Calculated properties

Q: What does r²SCAN+rVV10 give for an N atom (in C6H18N3Sn; bonded to 2 C and Sn, and to Ru of the surface) of reacted Sn(NMe2)4 (split into C6H18N3Sn (on Ru) and C2H7N (with H from the slab, with no bond to the surface)) on Ru(0001) with 1 ML of H in fcc sites (areal coverage of 0.99 per square nanometer) (remark: other products may be lower)?
A: The N–C bond length is 1.47 angstrom, the N–Sn bond length is 2.27 angstrom, the N(adsorbate)-Ru(surface) bond distance is 2.33 angstrom and the height above the topmost non-hydrogen atom of the adsorbate-free surface is 2.5 angstrom.

Task: estimate the DD-PBE0 on HSE06 geometries result for V(C)-P(C) in 4H-SiC (4H polytype, charge +2, spin 1/2, on the quasi-cubic site of C and the quasi-cubic site of C, about C1 symmetry, nucleus: P with 4 Si at 2.16 to 2.21 Å, part of the defect, 3.56 Å from the atom with the most spin) (remark: the isotropic part lacks core polarization).
Answer: isotropic hfcc a(³¹P) -0.33 MHz and anisotropic part of the ³¹P hyperfine tensor, (A∥ − a_iso)/2 4.33 MHz